Calculations on the Si jump along O-Si⁴⁺-O around site 12 (Si-O-Si bond angles of 131° and 129°) in Si(110)/SiO₂ interface model A strained by -0.1% with HSE06 yield a form. energy w.r.t. the atom in c-Si of 3.88 eV.